Computed values

vdW-DF run on NaAuTe in P63/mmc, uniaxially strained by +1% along [0001] finished: softest optical mode frequency at q = 0 (negative if unstable) = -41.76 1/cm